Computed values

Y₃BiSe₄F₄ in P3m1 / r²SCAN+D3(BJ) / theoretical density 6.290 g cm⁻³ / ⟨d_NN⟩ 2.457 Å / unit-cell edge length a 8.002 Å / unit-cell parameter c 4.131 Å / avg. distance from Bi to its 3 NNs 2.568 Å / avg. distance from Y to its 3 NNs 2.269 Å
Zn2HfO4 in C2/m / DFT-PBEsol / calculated energy gap 2.79 eV
MgZrIrCo in F4̄3m, biaxial ε_∥ = +3%, (110) plane / DFT (LDA) / density of states within about 0.2 eV of the Fermi energy 0.385 states/eV per atom / Fermi-surface average of v_F 3.320 10⁵ m/s
KGeSb in P3m1 / MACE-MPA-0 (machine-learned potential) / elastic stiffness coefficient c44 12.43 GPa / VRH Poisson's ratio 0.299 / polycrystalline longitudinal elastic wave velocity v_l 3.375 km s⁻¹ / transverse wave speed c_T in a polycrystalline solid 1.807 km s⁻¹ / Debye temperature Θ_D from the average sound velocity 189.0 K